Computed values

Task: estimate the r²SCAN result for the 99Ru Mössbauer resonance in RuSn (Pm-3m).
Answer: ruthenium isomer shift referenced to metallic ruthenium -0.79 mm/s and eQV_zz(Ru) 0.00 mm/s

Q: What does r²SCAN give for the 99Ru Mössbauer resonance in Y2CoRuGa (Imm2)?
A: The ruthenium isomer shift referenced to metallic ruthenium is 0.04 mm/s, the eQV_zz(Ru) is 0.64 mm/s, the EFG Vzz (Ru) is 8.28 ×10²¹ V/m² and the Ru quadrupolar asymmetry parameter ηQ is 0.67.

Q: What does r²SCAN give for the 99Ru Mössbauer resonance in HoRuB2 (Pnma)?
A: The ruthenium isomer shift referenced to metallic ruthenium is -0.19 mm/s, the eQV_zz(Ru) is 0.49 mm/s, the EFG Vzz (Ru) is 6.38 ×10²¹ V/m² and the Ru quadrupolar asymmetry parameter ηQ is 0.79.

Q: What does r²SCAN give for the 99Ru Mössbauer spectrum of YMg2Ru (Cmcm)?
A: The ruthenium isomer shift referenced to metallic ruthenium is 0.02 mm/s, the eQV_zz(Ru) is 0.43 mm/s, the EFG Vzz (Ru) is 5.53 ×10²¹ V/m² and the Ru quadrupolar asymmetry parameter ηQ is 0.72.

Q: What does r²SCAN give for the 99Ru Mössbauer resonance in PrRu2Ge2 (I4/mmm)?
A: The ruthenium isomer shift referenced to metallic ruthenium is -0.47 mm/s, the eQV_zz(Ru) is 0.32 mm/s, the EFG Vzz (Ru) is 4.18 ×10²¹ V/m² and the Ru quadrupolar asymmetry parameter ηQ is 0.00.

Task: estimate the r²SCAN result for the 99Ru Mössbauer resonance in Fe2NiRuP2 (Pmc21).
Answer: ruthenium isomer shift referenced to metallic ruthenium -0.65 mm/s, eQV_zz(Ru) 0.18 mm/s, EFG Vzz (Ru) 2.32 ×10²¹ V/m² and Ru quadrupolar asymmetry parameter ηQ 0.73

Q: What does r²SCAN give for the 99Ru Mössbauer resonance in Ru2MnSi (P4/mmm)?
A: The ruthenium isomer shift referenced to metallic ruthenium is -0.32 mm/s, the eQV_zz(Ru) is -0.13 mm/s, the EFG Vzz (Ru) is -1.62 ×10²¹ V/m² and the Ru quadrupolar asymmetry parameter ηQ is 0.03.

Q: What does r²SCAN give for the 99Ru Mössbauer resonance in RuIr6Ga (P4/mmm)?
A: The ruthenium isomer shift referenced to metallic ruthenium is -0.15 mm/s, the eQV_zz(Ru) is -0.10 mm/s, the EFG Vzz (Ru) is -1.30 ×10²¹ V/m² and the Ru quadrupolar asymmetry parameter ηQ is 0.00.